First-principles data

[r2SCAN+rVV10] a free-standing (10-10) film of 6 cation layers cut from wurtzite (P63mc) AlN, 3×2 cell, bare, doped with 1 Lu for Al per 92 Å² cell, dopants in the second cation layer (remark: this method missed its lab check): Lu segregation energy relative to the film center, negative when favorable = -0.259 eV per Lu